Compound  Space group  Functional  Result
CsW2O6  I41/amd  r2SCAN+U  abs(m_spin) on W (SOC) 0.23 μ_B; spin contribution to the total magnetic moment with SOC 0.87 μB per formula unit
CrMn6GaN2  P4/mmm  r²SCAN  interband ε2 at 3 eV 13; interband ε2 at 5 eV 7.8
WTeCl9  P-1  r2SCAN+U+rVV10  pressure derivative of the band gap -78.8 meV/GPa; calculated volume deformation potential of the band gap aV 1.07 eV; calculated V(∂Eg^dir/∂V) 1.23 eV; volume dependence of the magnetic moment, ∂ln m/∂ln V -0.02; bulk modulus (K) 13.6 GPa
RbK2BiSe3  P213  r2SCAN+rVV10  Rb 4p electron count per atom (filled states) 6.0; rubidium 4p band centre (filled states only, valence band top at zero) -10.37 eV; K 3p electron count per atom (filled states) 6.0; potassium 3p band centre (filled states only, valence band top at zero) -12.82 eV; Bi 6s electron count per atom (filled states) 1.8; bismuth 6s band centre (filled states only, valence band top at zero) -9.99 eV
TlBrO4  Pnma  r²SCAN  energy offset between the first and second valence bands 0.04 eV
RbNdS2  R-3m  r2SCAN+rVV10  electric field gradient (EFG) Vzz at rubidium nuclei -5.34 ×10²¹ V/m²; Rb quadrupolar asymmetry parameter ηQ 0.00; Rb NQCC (absolute value) 17.2 MHz; highest zero-field quadrupole resonance frequency of the Rb nuclei 8.62 MHz; electric field gradient (EFG) Vzz at sulfur nuclei 0.064 ×10²¹ V/m²; S quadrupolar asymmetry parameter ηQ 0.00
CaLa2Y4  R-3m  r²SCAN  volume dependence of the magnetic moment, ∂ln m/∂ln V 1.44; bulk modulus (K) 30.2 GPa
VCrRuSi  F-43m  r²SCAN  volume dependence of the magnetic moment, ∂ln m/∂ln V 2.87; bulk modulus (K) 231 GPa